Computed values

With r2SCAN, we obtain for BaBe2N2 (space group I4/mcm) an effective mass of electrons of 0.48 m_0.